{"compound": "h-BN", "system": "pair made of substitutional carbon on the boron site and substitutional magnesium on the boron site (C_B–Mg_B)", "method": "DFT-HSE06", "remark": "C_B–Mg_B(-2) has rearranged away from the named sites", "transition level above valence band (0/-2) [eV]": 4.93, "transition level below conduction band (0/-2) [eV]": 0.62}
{"compound": "Mg3HgTe4", "space_group": "P-43m", "system": "Al on Mg's site", "method": "DFT-HSE06", "transition level above valence band (+1/0) [eV]": 1.96, "transition level below conduction band (+1/0) [eV]": 0.03}
{"compound": "In4Sn3O12", "space_group": "P1", "system": "Sn on In's site, site 1a at 0.53 0.29 0.18", "method": "DD-RSH-CAM", "remark": "further charges may be stable", "transition level above valence band (+1/0) [eV]": 3.76, "transition level below conduction band (+1/0) [eV]": 0.00}
{"compound": "TlCuThSe3", "space_group": "Cmcm", "system": "Cr on Cu's site", "method": "DFT-HSE06", "transition level above valence band (+1/0) [eV]": 0.80, "transition level below conduction band (+1/0) [eV]": 1.46}
{"compound": "10H-SiC", "space_group": "P3m1", "system": "C vacancy, site 1a at 0 0 0.48", "method": "DFT-HSE06", "transition level above valence band (+2/+1) [eV]": 1.69, "transition level below conduction band (+2/+1) [eV]": 1.21, "transition level below conduction band (+1/0) [eV]": 1.01, "transition level above valence band (0/-1) [eV]": 2.83, "transition level below conduction band (0/-1) [eV]": 0.07, "transition level above valence band (-1/-2) [eV]": 2.85}
{"compound": "Y6MoO12", "space_group": "R-3", "system": "molybdenum interstitial (Mo_i)", "method": "DFT-HSE06", "transition level above valence band (+6/+5) [eV]": 1.74, "transition level below conduction band (+6/+5) [eV]": 2.11, "transition level above valence band (+3/+2) [eV]": 3.35, "transition level below conduction band (+3/+2) [eV]": 0.50}
{"compound": "Li2B6O9F2", "space_group": "Cc", "system": "substitutional beryllium on the boron site (Be_B), crystallographic site 4a located at 0.04, 0.37, 0.6", "method": "DFT-HSE06", "remark": "further charges may be stable", "transition level above valence band (0/-1) [eV]": 1.81, "transition level below conduction band (0/-1) [eV]": 6.31}
{"compound": "CsAgO", "space_group": "I4/mmm", "system": "Sm on Ag's site", "method": "DFT-HSE06", "remark": "further charges may be stable; 4f levels left out", "transition level above valence band (+2/+1) [eV]": 1.38, "transition level below conduction band (+2/+1) [eV]": 1.37, "transition level above valence band (+1/0) [eV]": 2.30, "transition level below conduction band (+1/0) [eV]": 0.45}
{"compound": "Mg2GaSbN4", "space_group": "Pmn21", "system": "substitutional silicon on the gallium site (Si_Ga)", "method": "DFT-HSE06", "transition level above valence band (+1/0) [eV]": 2.61, "transition level below conduction band (+1/0) [eV]": 0.03}
{"compound": "HfSiO4", "space_group": "I41/amd", "system": "Ti on Hf's site next to a vacancy of O", "method": "DFT-HSE06", "transition level above valence band (-1/-2) [eV]": 5.74, "transition level below conduction band (-1/-2) [eV]": 1.50}
{"compound": "Ga8As7P", "space_group": "F-43m", "system": "substitutional oxygen on the phosphorus site (O_P)", "method": "DD-RSH-CAM", "transition level above valence band (+1/0) [eV]": 0.86, "transition level below conduction band (+1/0) [eV]": 0.77, "transition level above valence band (0/-1) [eV]": 1.16, "transition level below conduction band (0/-1) [eV]": 0.47}
{"compound": "As2Se3", "space_group": "P-1", "system": "substitutional nitrogen on the selenium site (N_Se), lattice site 2i, frac. coords [0.32, 0.78, 0.89]", "method": "r2SCAN+rVV10 with HSE06 band edges", "remark": "further charges may be stable", "transition level above valence band (0/-1) [eV]": 0.36, "transition level below conduction band (0/-1) [eV]": 1.54}
{"compound": "Bi2P4O13", "space_group": "C2/c", "system": "Cl on O's site, site 8f at 0.11 0.49 0.39", "method": "DFT-HSE06", "remark": "further charges may be stable", "transition level above valence band (+1/-1) [eV]": 3.81, "transition level below conduction band (+1/-1) [eV]": 2.53}
{"compound": "polar orthorhombic ZrO2", "system": "substitutional sulfur on the oxygen site (S_O), crystallographic site 4a located at 0.13, 0.43, 0.36", "method": "DFT-HSE06", "transition level above valence band (+4/+2) [eV]": 1.53, "transition level below conduction band (+4/+2) [eV]": 3.98, "transition level above valence band (+2/0) [eV]": 2.01, "transition level below conduction band (+2/0) [eV]": 3.49, "transition level above valence band (0/-1) [eV]": 5.20, "transition level below conduction band (0/-1) [eV]": 0.30}
{"compound": "SrTiO3", "space_group": "R-3c", "system": "substitutional lanthanum on the strontium site (La_Sr)", "method": "r2SCAN with HSE06 band edges", "remark": "By its imaginary polar vibration the perfect crystal would distort at 0 K, and these numbers are for the undistorted form", "transition level above valence band (+1/0) [eV]": 3.40, "transition level below conduction band (+1/0) [eV]": 0.00}
{"compound": "chalcostibite CuSbS2", "system": "antimony interstitial (Sb_i)", "method": "DFT-HSE06", "remark": "further charges may be stable", "transition level above valence band (+3/+1) [eV]": 0.50, "transition level below conduction band (+3/+1) [eV]": 1.12, "transition level above valence band (+1/-1) [eV]": 0.85, "transition level below conduction band (+1/-1) [eV]": 0.76}